Computed values

crystal; symmetry; case; functional; average volume per atom [Å³ per atom]
Ag1 La1 Se2; No. 10; -; GGA-PBEsol; 27.5
Mg8SeSTe6; Pm; +1% uniaxial strain along [010]; r2SCAN+D3(BJ); 30.7
Br4 Cu1 Sr1; No. 140; -; HSE; 30.1
Hf1 Pb2; No. 129; -; SevenNet-l3i5 (machine-learned potential); 27.3